Computed values

crystal	space group	case	method	remark	result
Cu substituting for Al at the coincidence interface of Al3Sc(111) with two sheets of graphene	-	one solute atom per 0.87 nm², matched at 3:16 surface cells, rotated by 30°, graphene strained by 1.8% and 1.8%	rev-vdW-DF2	the same calculation in r2SCAN missed its lab check; an idealized interface, with no sites tried inside the graphene	Rice-Wang change in the work of separation per solute atom (negative if embrittling) (solute on the Al3Sc fracture surface) 0.02 eV
HF-mediated Ga–O bond scission in the Ga₂O₃ model cluster GaCl₂(H₂O)-OGa(OH)₂(H₂O) in water	-	3 further explicit waters, etchant at 1 mol/L, a path on which the metal first binds the new group	ωB97M-V/SMD//B3LYP-D4	this method missed its lab check; the metal has fewer neighbors than in many solids, so may react far more easily than its film; the metal may hold too few waters; ωB97M-V's barriers on metals are below measured ones; forms with a further bridge, which can be much lower, were left out	Gibbs energy barrier at 25 °C (largest rise from the reactants or any minimum reached first) 21.8 kJ/mol; log10 of the Eyring rate per bond in s⁻¹ (25 °C, 1 mol/L of etchant) 9.0
GaN	P63mc	cleavage through a sheet of In on Ga sites in the (10-10) plane, wurtzite structure, 1.51 In per nm² or 1 per 4 primitive cells of the plane, neutral cell, cut between atomic planes 1.84 Å apart, with Ga and N outermost on both sides, with In in the crystal before cleaving	DFT-r2SCAN	-	Bader charge of In 1.56 e; shortest In-N distance 2.11 Å; expansion normal to the sheet 0.06 Å
a-Na₂Si₂O₅	-	reaction Na-O + NH3 → Na-NH2 + H-O of one molecule with one Na-O bond, at one 2.33 Å bond picked as typical, with the attacked Na bonded to 5 O, and the leaving O to 1 Si and 3 Na at angles of 94°, 101° and 113° to the bond	rev-vdW-DF2 on r2SCAN+rVV10 geometries	barely checked against measurements; a learned potential made the glass; other bonds change too; probably about 0.2 eV too low, to judge by coupled cluster on molecules; the search is unsure in glasses with a metal; the attacked bond doesn't fully break	transition-state energy (relative to the free gas and the empty glass) 2.06 eV; activation barrier (from the molecule's lowest state beside the bond) 2.15 eV
amorphous 4:1:1 indium-gallium-zinc oxide	-	O atom (neighbours In at 2.12 Å (which has 6 O), In at 2.15 Å (4 O), In at 2.22 Å (6 O), In at 2.33 Å (5 O); 2.38 Å from the defect) at an O vacancy (charge 0; the missing O was bonded to 4 In; nearest metals In at 1.6 Å, In at 1.9 Å, In at 2.0 Å, In at 2.7 Å and In at 3.6 Å)	r2SCAN with half a core hole	such values missed their lab check; a learned potential made the glass	shift of the onset of the O K-edge absorption (relative to the same atom without the defect) -0.84 eV; shift of the centroid of the O K-edge absorption (relative to the same atom without the defect) -0.44 eV
indium on the hafnium site near the interface of a-HfO₂ on a-InGaZnO₄	-	5.7 Å into the amorphous HfO2 from interface 1, at a site bonded to 7 O	DFT-r2SCAN	one site in one model; shallow levels aren't counted	stable charge across the gap of amorphous InGaZnO4 -1 e
excess Sc atom dissolved in fluorosilicate glass (SiOF) at 7% F	-	charge +2, mean over cells' lowest sites	DFT-r2SCAN	the glass is a bond-switching model	Bader charge of Sc 1.69 e; net spin moment 1 μB
Co	Fm-3m, No. 225	Arᵢ diffusion, ferromagnetic	PBEsol on rescaled RPBE geometries	not checked against measurements; the small cell strains the interstitial, raising its energy; the small cell strains the saddle, raising its energy	migration barrier for diffusion in three dimensions (without zero-point energy) 0.40 eV; migration barrier for diffusion in three dimensions (with zero-point energy from RPBE) 0.37 eV
amorphous 2:1:1 indium-gallium-zinc oxide	-	H atom (neighbours Zn at 1.66 Å (which has 4 O), In at 1.98 Å (5 O); nearest O at 2.42 and 2.48 Å) at an O vacancy holding one H (charge -1; as H on metal; the missing O was bonded to 1 In, 1 Ga and 1 Zn; nearest metals Ga at 1.5 Å, In at 1.8 Å, Zn at 2.1 Å, In at 3.6 Å and In at 3.6 Å)	LAK on r2SCAN geometries	such values missed their lab check, which had only other elements; a learned potential made the glass; it may ionize in a larger cell; metals trap two of the electrons, and in HSE06 such forms are almost never as stable as charge +1	quadrupole coupling C_Q of ²H 0.045 MHz; field-gradient asymmetry η 0.48
Ti₂CN	I4₁/amd, No. 141	beryllium at the titanium position, an ordered alloy	DFT-r2SCAN	-	Bader charge of Be 1.72 e; magnetic moment of Be 0 μB; relaxation volume -2.3 Å³; shortest Be-N distance 1.76 Å; shortest Be-C distance 1.86 Å
exchange reaction PtF₆(g) + AlI₃(g) → PtF₅I(g) + AlFI₂(g)	-	-	ωB97X-D3(BJ)	-	Pt-F distance (reacting bond in the first reactant) 1.82 Å; Pt-F Mayer bond order (reacting bond in the first reactant) 0.93; Hirshfeld charge on the Pt in the first reactant 1.05 e; Al-I distance (reacting bond in the second reactant) 2.43 Å; Al-I Mayer bond order (reacting bond in the second reactant) 1.29; Hirshfeld charge on the Al in the second reactant 0.35 e
antimonselite (Sb₂Se₃)	-	interstitial chromium atom	DFT-HSE06	a lower state may be missing; less sure for a partly filled d or f shell; this method missed its lab check	transition level above valence band (+3/+2) 0.64 eV; transition level below conduction band (+3/+2) 0.81 eV; transition level above valence band (+2/0) 1.17 eV; transition level below conduction band (+2/0) 0.27 eV; transition level above valence band (0/-1) 1.25 eV; transition level below conduction band (0/-1) 0.20 eV
amorphous oxide of In and Ga in the atomic ratio 1:1	-	Ga atom (bonded to 6 O; 3.64 Å from the defect) at interstitial H (charge -1; as a hydroxyl; nearest metals In at 2.4 Å, Ga at 2.6 Å, In at 2.8 Å, Ga at 3.1 Å and Ga at 3.3 Å)	HSE06 on r2SCAN geometries	such values missed their lab check; a learned potential made the glass; metals trap two of the electrons, and in HSE06 such forms are almost never as stable as charge +1	quadrupole coupling C_Q of ⁷¹Ga -24.0 MHz
the reaction CH3CH2CH2CH2* → CH3CH2CH2CH* + H* on Al/Cu-terminated θ-CuAl2(101)	-	-	harmonic transition-state theory on rev-vdW-DF2	this method missed its lab check on barriers	log10 of the forward rate constant in s⁻¹ (200 °C) 0.5; log10 of the forward rate constant in s⁻¹ (300 °C) 2.7; log10 of the forward rate constant in s⁻¹ (400 °C) 4.3; log10 of the backward rate constant in s⁻¹ (300 °C, per site at unit coverages) 6.9
α-Al₂O₃	R-3c, No. 167	pair made of fluorine at the oxygen position and calcium at the aluminum position, charge +1, spin 1/2, about C1 symmetry, nucleus: Al with 6 O at 1.80 to 2.17 Å, 2.17 Å from the atom with the most spin	DFT-HSE06	the isotropic part lacks core polarization	isotropic ²⁷Al hyperfine coupling a -23.4 MHz; axial ²⁷Al hyperfine coupling b (A∥ = a + 2b) 0.47 MHz
γ-InSe (R3m) with 3.12 % of the In atoms substituted by Si, i.e. 5.3×10²⁰ Si per cm³	-	bulk layered crystal, periodic array of neutral dopants, site beside 3 Se and 1 In (in its layer's upper half, along z), at the undoped r2SCAN+rVV10 lattice, site symmetry 3m, no spin-orbit coupling	TASK on r2SCAN+rVV10 geometries	the same calculation in HSE06 missed its lab check; another form is close in energy, and other methods may prefer it; the sampled k-points may miss some valleys	rise of the absorption edge (undoped host with as many electrons in jellium) 0.813 eV; optical effective mass (undoped host with as many electrons in jellium) 0.392 m_e; unscreened plasma energy (undoped host with as many electrons in jellium) 1.37 eV
[Cu(NO₃)₃(H₂O)₂]⁻ dissolved in water	-	square pyramidal, doublet, ligand bound by 3 O; ligand, in any protonation state: nitrate	ωB97M-V/SMD//B3LYP-D4 with no outer waters	-	HOMO energy -10.386 eV; LUMO energy (may be a diffuse state) -1.049 eV; continuum solvation energy -212.2 kJ/mol; dipole moment (about the center of mass) 10.27 D
HfC	Fm-3m, No. 225	gallium diffusing by the vacancy mechanism, on Hf's site, paired with a vacancy of Hf, rich limits set by the pure elements or spontaneous vacancies, ignoring other compounds	RPBE on r2SCAN geometries	the same calculation in r2SCAN missed its lab check; a lower resting form isn't counted; a lower path may be missing; diffusion in real samples may be far faster	activation energy of diffusion with equilibrium vacancies (Hf-rich) 10.07 eV; activation energy of diffusion with equilibrium vacancies (C-rich) 8.95 eV
amorphous oxide of In and Ga in the atomic ratio 3:1	-	O atom (bonded to 4 In; to 3 In and 1 Ga without the defect; 3.07 Å from the defect) at an O vacancy with one H 2.3 Å away (charge -1; as H on metal; the missing O was bonded to 4 In; the metals nearest to the vacant site are Ga at 1.6 Å, In at 2.2 Å, In at 2.3 Å, In at 2.6 Å and In at 3.7 Å)	DFT-r2SCAN	such values missed their lab check; a learned potential made the glass; it may ionize in a larger cell; metals trap two of the electrons, and in HSE06 such forms are almost never as stable as charge +1; the sign means little, as η is near 1	quadrupole coupling C_Q of ¹⁷O -2.93 MHz; field-gradient asymmetry η 0.99
CdTe	-	tellurium–cadmium divacancy, charge +2	DFT-r2SCAN	such values missed their lab check, which had only other elements	initial-state Te 3d binding-energy shift from the perfect crystal (mean over 2 atoms 3.1 Å from the defect's centre) 0.95 eV; initial-state Te 3d binding-energy shift from the perfect crystal (one atom 3.3 Å from the defect's centre) -0.08 eV; initial-state Cd 3d binding-energy shift from the perfect crystal (mean over 3 atoms 4.2 Å from the defect's centre) 0.85 eV; initial-state Cd 3d binding-energy shift from the perfect crystal (mean over 2 atoms 4.8 Å from the defect's centre, the lower in value of 2 sorts there) 0.26 eV; initial-state Cd 3d binding-energy shift from the perfect crystal (mean over 2 atoms 4.8 Å from the defect's centre, the higher in value of 2 sorts there) 0.42 eV; initial-state Te 3d binding-energy shift from the perfect crystal (one atom 4.9 Å from the defect's centre, the lower in value of 2 sorts there) 0.55 eV
bare rhodium (111) substrate	-	band of the Si-H stretch of SiH bonded to three Rh (one mode per cell) at the reacting site after the step SiH2Cl* → SiH2* + Cl* (earlier: SiH2Cl2 dissociates at its bond to Cl), 1.0 nm² cell	DFT-PBEsol	such values missed their lab check in r2SCAN+rVV10; the product may have lower forms	harmonic wavenumber 2092 cm-1
one adsorbed Al atom at a B-type step (triangular microfacet) of Al(111) with an alternating Al–Cu step edge	-	-	transition-state theory on RPBE with r2SCAN+rVV10's prefactor	the same calculation in r2SCAN+rVV10 missed its lab check on barriers; the added element's arrangement is assumed	rate per path of hopping along the step's foot (25 °C) 1.3e+06 s⁻¹; rate per path of hopping along the step's foot (100 °C) 2.6e+07 s⁻¹; rate per path of hopping along the step's foot (250 °C) 7.7e+08 s⁻¹; rate per path of hopping along the step's foot (400 °C) 5.1e+09 s⁻¹
hydroxylated wurtzite ZnO(0001) with a bridging OH density of 5.6 × 10¹⁴ cm⁻²	-	surface Zn atom (bonded to 4 O; 1.3 Å below the adsorbate-free surface's top heavy atom; one of 2 alike) beside intact adsorbed CO2, coverage 0.92 per nm²	r2SCAN on r2SCAN+rVV10 geometries	the slab has an unscreened polarization field; a bond of the surface opens	Bader charge of Zn (ground state) 1.29 e; Bader charge of Zn (with the core hole, counting its charge) 1.88 e; range of the initial-state Zn 2p3/2 shifts over the like atoms (highest less lowest) 0.23 eV
(0001) surface of β-Si₃N₄ bearing 6.0 NH₂ and 6.0 NH per square nanometer	-	band of the antisymmetric Ru-C stretch of C bonded to O and Ru (mixed with the skeletal bend at C bonded to three C and Ru; one mode per cell) at the reacting site after the step Ru(dmbd)(CO)3 → Ru(dmbd)(CO)2* + CO (dmbd = 2,3-dimethylbutadiene), 1.5 nm² cell	rev-vdW-DF2	the product may have lower forms	mean length of the stretching bonds 1.878 Å